Computed values

Compound & Case & Method & Remark & IR band intensity per simulation cell (electric field along the surface normal) [km/mol] \\
\hline
α-cristobalite SiO2(101) surface with 4.9 single silanol groups per nm² & band of the Si-O stretch of OH bonded to Hf and Si (mixed with the torsion of OH bonded to Si; 2 modes per cell) at the reacting site before the step Hf-O-H* + Ti(OMe)4 → Hf-O-Ti(OMe)3* + MeOH (earlier: HfCl4 binds at O-H and loses Cl as HCl, then H2O replaces the grafted group's Cl with OH, releasing HCl (three times)), computational cell 1.6 nm² in area & PBEsol & not checked against measurements & 43 \\